DFT results

r2SCAN predicts that ZnLa3Ge [No. 2] has a shortest Zn–Zn distance of 2.63 Å, a d_NN(La–Zn) of 3.01 Å, a d_NN(La–Ge) of 3.12 Å and a shortest La–La distance of 3.21 Å.
r2SCAN gives SrRuIrSn2 [P4/nmm] a d_NN(Ru–Sn) of 2.63 Å, a d_NN(Ir–Sn) of 2.66 Å and a d_NN(Sr–Ru) of 3.39 Å.
r2SCAN+U gives Ta2Mn4O9 [No. 9] a d_NN(Ta–O) of 1.88 Å and a d_NN(Mn–O) of 2.07 Å.
r2SCAN+rVV10 gives DyO2H2Br [No. 11] a d_NN(O–H) of 0.97 Å, a d_NN(Dy–O) of 2.31 Å and a d_NN(H–Br) of 2.58 Å.
r2SCAN gives Pt2SrGeSb [No. 11] a d_NN(Pt–Ge) of 2.53 Å, a d_NN(Pt–Sb) of 2.68 Å and a d_NN(Sr–Pt) of 3.27 Å.
r2SCAN gives Ag4PdSc5 [No. 123] a d_NN(Sc–Pd) of 2.87 Å and a d_NN(Sc–Ag) of 2.94 Å.
r2SCAN gives Dy2MgSi2 [P4/mbm] a shortest Si–Si distance of 2.38 Å, a d_NN(Mg–Si) of 2.86 Å and a d_NN(Dy–Si) of 2.95 Å.
r2SCAN+rVV10 predicts that PuCdBiSb [Pmmm] has a d_NN(Cd–Bi) of 3.24 Å and a d_NN(Pu–Sb) of 3.24 Å.
r2SCAN predicts that Co7Nb [No. 225] has a shortest Co–Co distance of 2.54 Å and a d_NN(Nb–Co) of 2.54 Å.
r2SCAN+U gives CrFe4LaSr4O15 [No. 8] a d_NN(Cr–O) of 1.67 Å, a d_NN(Fe–O) of 1.84 Å, a d_NN(La–O) of 2.63 Å and a d_NN(Sr–O) of 2.63 Å.
r2SCAN+rVV10 predicts that Tl6Se2S [No. 12] has a d_NN(Tl–S) of 2.85 Å and a d_NN(Tl–Se) of 2.99 Å.
r2SCAN predicts that CuInGa [Pmmm] has a shortest Cu–Cu distance of 2.53 Å, a shortest Ga–Ga distance of 2.54 Å and a d_NN(Cu–In) of 2.80 Å.
r2SCAN gives Zr4N [No. 64] a d_NN(Zr–N) of 2.24 Å.
r2SCAN predicts that Ti2CrSe4 [No. 12] has a d_NN(Ti–Se) of 2.53 Å and a d_NN(Cr–Se) of 2.61 Å.
r2SCAN predicts that Hf6ZnN3 [No. 11] has a d_NN(Hf–N) of 2.16 Å and a d_NN(Zn–Hf) of 2.67 Å.
r2SCAN gives PtMn2Nb [No. 123] a d_NN(Mn–Pt) of 2.71 Å and a d_NN(Nb–Mn) of 2.71 Å.